Na₃AlBi₂ in Ibam, orthorhombic | r2SCAN+rVV10 shifted to the HSE06 gap | n(0) 3.44 | clamped-ion dielectric permittivity ε(∞) 11.9 | refractive index at 589 nm 3.91 | birefringence Δn at long wavelengths 0.320 | double refraction for 589 nm light 1.076 | direct absorption edge (α = 1 μm⁻¹) 0.93 eV